amorphous InGaZnO4 of low density (4.75 g/cm³), Ga atom (bonded to 5 O at 1.90 to 2.17 Å), defect-free, quenched sample 5
functional: LAK on r2SCAN geometries
remark: such values missed their lab check; a learned potential made the glass
⁷¹Ga C_Q: -15.8 MHz

the reaction AlH(Cp)* → AlH* + (Cp)* on Al-terminated Al3Ti(110)
functional: r2SCAN+rVV10//rev-vdW-DF2
remark: the same calculation in rev-vdW-DF2 missed its lab check; the saddle has no imaginary mode on a rigid slab
activation energy from the adsorbed reactant: 0.65 eV